Simulation summary

1. VRu<sub>3</sub> (space group Pm-3m): PBEsol+DMFT max. long-lived d moment (PM state) 0.138 Bohr magnetons, largest equal-time local magnetic moment of any d shell 1.834 Bohr magnetons, mass enhancement factor 1.226
2. Al6Te2Se3S (space group P3m1), +1% biaxial strain in the (0001) plane: HSEsol electron band mass 0.43 m_0
3. ScCuZnAl (space group F-43m): hybrid DFT (HSE06) C<sub>44</sub> 74.45 GPa, ν (Hill average) 0.273, longitudinal wave velocity of the polycrystalline aggregate 5.598 km/s, aggregate shear-wave velocity V<sub>S</sub> 3.127 km/s, elastic Debye temperature θ<sub>D</sub> 414.6 K
4. Al3PAs2 (space group I-4m2): DFT (r2SCAN) crystal density 3.288 g cm⁻³, mean NN distance 2.419 Å, unit cell dimension a 3.965 Å, c 16.82 Å, average nearest-neighbor distance at the 4-coordinate Al site 2.428 Å